Computed values

compound, space group, functional, result
Cr3Ge, Pm-3n, DFT (r2SCAN), rms displacement along one axis at 0 K (Cr) 0.040 Å; rms displacement along one axis at 0 K (Ge) 0.037 Å
Bi₂S₆Sr₅Te₂, "P-3m1, No. 164", r²SCAN+rVV10, rms displacement along one axis at 0 K (Sr) 0.042 Å; rms displacement along one axis at 0 K (Bi) 0.038 Å; rms displacement along one axis at 0 K (Te) 0.040 Å; rms displacement along one axis at 0 K (S) 0.054 Å
L12 GeNi₃, "Pm-3m, No. 221", DFT (r2SCAN), rms displacement along one axis at 0 K (Ni) 0.040 Å; rms displacement along one axis at 0 K (Ge) 0.038 Å
defect chalcopyrite zinc indium telluride, -, r²SCAN+rVV10, rms displacement along one axis at 0 K (Zn) 0.051 Å; rms displacement along one axis at 0 K (In) 0.043 Å; rms displacement along one axis at 0 K (Te) 0.042 Å
Li₂S₄SnSr, "I-42m, No. 121", DFT (r2SCAN), rms displacement along one axis at 0 K (Li) 0.096 Å; rms displacement along one axis at 0 K (Sr) 0.047 Å; rms displacement along one axis at 0 K (Sn) 0.038 Å; rms displacement along one axis at 0 K (S) 0.056 Å
BeS₂Zn, "R3m, No. 160", DFT (r2SCAN), rms displacement along one axis at 0 K (Zn) 0.045 Å; rms displacement along one axis at 0 K (Be) 0.070 Å; rms displacement along one axis at 0 K (S) 0.048 Å
BiO₄Sc, "Cmmm, No. 65", DFT (r2SCAN), rms displacement along one axis at 0 K (Bi) 0.027 Å; rms displacement along one axis at 0 K (Sc) 0.041 Å; rms displacement along one axis at 0 K (O) 0.057 Å
cesium fluorosulfate, "P2₁/c, No. 14", DFT (r2SCAN), rms displacement along one axis at 0 K (Cs) 0.051 Å; rms displacement along one axis at 0 K (S) 0.056 Å; rms displacement along one axis at 0 K (O) 0.084 Å; rms displacement along one axis at 0 K (F) 0.089 Å
InPO4, I41/amd, DFT (r2SCAN), rms displacement along one axis at 0 K (In) 0.033 Å; rms displacement along one axis at 0 K (P) 0.038 Å; rms displacement along one axis at 0 K (O) 0.057 Å
magnesium phosphide, "P4₂/nmc, No. 137", DFT (r2SCAN), rms displacement along one axis at 0 K (Mg) 0.059 Å; rms displacement along one axis at 0 K (P) 0.052 Å
KSbSn, "P6₃mc, No. 186", r²SCAN+rVV10, rms displacement along one axis at 0 K (K) 0.069 Å; rms displacement along one axis at 0 K (Sn) 0.045 Å; rms displacement along one axis at 0 K (Sb) 0.045 Å
BPd₃, "Pnma, No. 62", DFT (r2SCAN), rms displacement along one axis at 0 K (Pd) 0.036 Å; rms displacement along one axis at 0 K (B) 0.066 Å